PBEsol + Boltzmann transport with a constant mean free path run on osmium disilicide (C2/m), r2SCAN structure, axes b < c < a (remark: the same calculation in r2SCAN missed its lab check; it has a gap, or nearly one, in some functional, so may be no metal; so anisotropic that a polycrystal's value can lie far from the mean) finished: apparent carrier density from the size of the mean Hall coefficient at 295 K = 1.60 ×10²² cm⁻³, Hall mobility at 295 K per nm of mean free path = 0.572 cm²/(V s)
r2SCAN+SOC + Boltzmann transport with a constant mean free path run on ScRh3C (Pm-3m), r2SCAN structure (remark: the same calculation in r2SCAN missed its lab check; its Fermi surface is small, so slight doping could change this greatly) finished: apparent carrier density from the size of the mean Hall coefficient at 295 K = 0.428 ×10²² cm⁻³, Hall mobility at 295 K per nm of mean free path = 0.662 cm²/(V s)